YGe3 (space group Cmcm) / r2SCAN+rVV10 / ω_p,mid/ω_p,max (principal values) 0.95 / solar absorptance of a flat surface 35 % / light transmittance τ_v of a layer of thickness 10 nm under daylight illumination 25 % / plasmonic figure of merit −ε′/ε″ at 633 nm 0.44 / reflectance (633 nm) 67 % / polarised reflectance contrast ΔR at 633 nm 23 points
ordered SnTe0.5Se0.5 (space group Pm) / r2SCAN+rVV10 (remark: only rough, in a semimetal) / ω_p,mid/ω_p,max (principal values) 0.97
AlOs2Tb2 (space group Immm) / r²SCAN / ω_p,mid/ω_p,max (principal values) 0.87 / solar absorptance of a flat surface 43 % / light transmittance τ_v of a layer of thickness 200 nm under daylight illumination 0.00 % / plasmonic figure of merit −ε′/ε″ at 555 nm 0.00 / reflectance (555 nm) 47 % / polarised reflectance contrast ΔR at 555 nm 7 points
Th3Si2 (space group P4/mbm) / r²SCAN / ω_p,mid/ω_p,max (principal values) 1 / solar absorptance of a flat surface 36 % / light transmittance τ_v of a layer of thickness 10 nm under daylight illumination 19.3 % / plasmonic figure of merit −ε′/ε″ at 555 nm 0.36 / reflectance (555 nm) 62 % / polarised reflectance contrast ΔR at 555 nm 0 points
Ta2TiC3 (space group P-3m1) / r²SCAN / ω_p,mid/ω_p,max (principal values) 0.97 / solar absorptance of a flat surface 42 % / light transmittance τ_v of a layer of thickness 10 nm under daylight illumination 50 % / plasmonic figure of merit −ε′/ε″ at 633 nm 0.19 / reflectance (633 nm) 43 % / polarised reflectance contrast ΔR at 633 nm 2 points
HgSb2 (space group I4_122) / r2SCAN+rVV10 / ω_p,mid/ω_p,max (principal values) 0.82 / solar absorptance of a flat surface 45 % / light transmittance τ_v of a layer of thickness 10 nm under daylight illumination 18 % / plasmonic figure of merit −ε′/ε″ at 532 nm 0.00 / reflectance (532 nm) 56 % / polarised reflectance contrast ΔR at 532 nm 13 points
Zr5Cu6 (space group Cmmm) / r²SCAN / ω_p,mid/ω_p,max (principal values) 0.94 / solar absorptance of a flat surface 37 % / light transmittance τ_v of a layer of thickness 10 nm under daylight illumination 29.5 % / plasmonic figure of merit −ε′/ε″ at 555 nm 0.41 / reflectance (555 nm) 57 % / polarised reflectance contrast ΔR at 555 nm 11 points
YCu2Si2 (space group I4/mmm) / r2SCAN+rVV10 / ω_p,mid/ω_p,max (principal values) 1 / solar absorptance of a flat surface 46 % / light transmittance τ_v of a layer of thickness 10 nm under daylight illumination 28 % / plasmonic figure of merit −ε′/ε″ at 633 nm 0.00 / reflectance (633 nm) 53 % / polarised reflectance contrast ΔR at 633 nm 1 points